crystal & system & theory & remark & relative Gibbs energy of the post-reaction complex (25 °C, separated reactants as zero) [kJ/mol] \\
\hline
aqueous Ti-O scission with HF$_{2}$⁻ as the etching species (Ti(OH)$_{3}$-OTi(OH)$_{3}$ cluster for TiO$_{2}$) & no further explicit waters, etchant at 1 mol/L, a path on which the metal first binds the new group & PBE0-D3(BJ)/SMD//B3LYP-D4 & this method missed its lab check; includes the metal's uptake of water; the metal may hold too few waters; with so few waters the separated reactants lie too high, so the etchant seems too reactive; forms with a further bridge, which can be much lower, were left out & -27.4 \\
aqueous-phase Si–Si bond scission by water (aided by NH$_{3}$) in the SiF$_{3}$-SiH$_{3}$ cluster model of Si & associative pathway, 3 additional explicit waters, etchant concentration 1 mol/L & LC-ωPBE-D3(BJ)/SMD//B3LYP-D4 & this method missed its lab check & -142.9 \\
the aqueous cleavage of the B-N bond of B(NH2)2-NHB(NH2)2 (a cluster model of boron nitride) by OH⁻ & 3 further explicit waters, etchant at 1 mol/L, associative path & PBE0-D3(BJ)/SMD//B3LYP-D4 & this method missed its lab check & -2.1 \\
aqueous reaction Si(OH)$_{3}$-NHSiH$_{3}$ + HF$_{2}$⁻ (Si–N scission, SiN_x cluster model) & associative pathway, 2 additional explicit waters, etchant concentration 1 mol/L & LC-ωPBE-D3(BJ)/SMD//B3LYP-D4 & this method missed its lab check & -20.4 \\
the aqueous cleavage of the Si-C bond of SiF3-CH=CH2 (a cluster model of a low-k film, as made or after a plasma) by water & 3 further explicit waters, in pure water, associative path & ωB97M-V/SMD//B3LYP-D4 & this method missed its lab check & -73.1 \\
aqueous cleavage of the Si-Sb bond of SiH2(OH)-SbH2 (a cluster model of antimony-doped silicon) by water (helped by NH3) & associative pathway, 3 additional explicit waters, etchant concentration 1 mol/L & PBE0-D3(BJ)/SMD//B3LYP-D4 & this method missed its lab check & -38.6 \\
reaction SiH(SiH$_{3}$)$_{2}$-SiH$_{3}$ + OH⁻ (Si-Si cleavage, aqueous, Si cluster model) & associative pathway, 4 additional explicit waters, etchant concentration 1 mol/L & ωB97M-V/C-PCM//B3LYP-D4 & this method missed its lab check & -57.8 \\
the aqueous cleavage of the Si-O bond of Si(OH)3-OSiH3 (a cluster model of SiO2) by H3PO4 & 1 further explicit water, etchant at 1 mol/L, associative path & LC-ωPBE-D3(BJ)/SMD//B3LYP-D4 & this method missed its lab check & 29.4 \\
the aqueous cleavage of the Si-N bond of Si(NH2)F2-NHSiH3 (a cluster model of silicon nitride) by two HF & 3 further explicit waters, etchant at 1 mol/L, its parts already together, associative path & PBE0-D3(BJ)/SMD//B3LYP-D4 & this method missed its lab check & -107.8 \\
F⁻ attack on the germanium model cluster Ge(GeH$_{3}$)(OH)$_{2}$-GeH$_{3}$ with Ge–Ge bond rupture in aqueous solution & associative pathway, 4 additional explicit waters, etchant concentration 1 mol/L & PBE0-D3(BJ)/SMD//B3LYP-D4 & this method missed its lab check & 50.5 \\
aqueous cleavage of the Sn-O bond of Sn(OH)3-OSn(OH)2CH3 (a cluster model of a tin-oxo resist) by water & hydrolysis in pure water, 3 additional explicit water molecules & r²SCAN-D4/SMD//B3LYP-D4 & this method missed its lab check; includes the metal's uptake of water; the metal may hold too few waters; forms with a further bridge, which can be much lower, were left out & -51.8 \\
oxidative attack of aqueous H$_{2}$O$_{2}$, together with HCl, on the Ge–Si bond of the SiGe model cluster Ge(SiH$_{3}$)$_{2}$(OH)-SiH$_{3}$ & 3 extra explicit H2O, preassociated etchant at 1 mol/L, multistep oxidation & LC-ωPBE-D3(BJ)/SMD//B3LYP-D4 & this method missed its lab check & -437.1 \\
aqueous Si(OH)$_{2}$F-CH$_{2}$SiH$_{3}$ + NH$_{2}$O⁻ reaction (Si-C bond broken, SiC or SiCO cluster model) & associative pathway, 3 additional explicit waters, etchant concentration 1 mol/L & LC-ωPBE-D3(BJ)/SMD//B3LYP-D4 & this method missed its lab check & -95.9 \\
H$_{3}$PO$_{4}$/H$_{3}$O⁺ pathway for Si–O cleavage of the SiO_xN_y model cluster Si(NH$_{2}$)(OH)$_{2}$-OSiH$_{3}$ in water & 3 additional explicit water molecules, 1 M preassociated etchant, associative pathway & r²SCAN-D4/SMD//B3LYP-D4 & this method missed its lab check & -1.9 \\
H$_{3}$PO$_{4}$-assisted hydrolysis of the Si-O bond in Si(OH)$_{3}$-OB(OH)$_{2}$ (a borosilicate glass cluster model) in aqueous solution & associative pathway, 3 additional explicit waters, etchant concentration 1 mol/L & r²SCAN-D4/SMD//B3LYP-D4 & this method missed its lab check & 11.6 \\
aqueous-phase scission of the silicon–oxygen bond in Si(OH)$_{2}$F-OSiH$_{3}$ (a molecular model for SiO$_{2}$) by H$_{3}$PO$_{4}$ & associative pathway, 6 additional explicit waters, etchant concentration 1 mol/L & r²SCAN-D4/SMD//B3LYP-D4 & this method missed its lab check & 20.2 \\